Calculated properties

compound  system  functional  remark  result
GaN  calcium replacing gallium, charge +1, spin 1, about Cs symmetry, nucleus: Ga with 4 N at 1.94 to 1.95 Å, 4.68 Å from the atom with the most spin, mean of 2 alike  DD-PBE0 on HSE06 geometries  the sign means little, as η is near 1  ⁶⁹Ga quadrupolar coupling constant C$_{Q}$ 4.85 MHz
monoclinic Ga$_{2}$O$_{3}$  iridium replacing gallium, charge +2, spin 1, on the Ga site with 6 O at a mean 2.00 Å, about Cs symmetry, nucleus: Ga with 6 O at 1.90 to 2.21 Å, 3.17 Å from the atom with the most spin, mean of 2 alike  DFT-HSE06  -  ⁶⁹Ga quadrupolar coupling constant C$_{Q}$ 14.2 MHz; electric field gradient asymmetry parameter 0.74; local spin population from Voronoi analysis 0.005 electrons; PAW-sphere s spin population of the atom 0.002 electrons; N$_{p}$↑ − N$_{p}$↓ in the atom's PAW sphere 0.003 electrons; d-orbital spin population in the atom's PAW sphere 0.001 electrons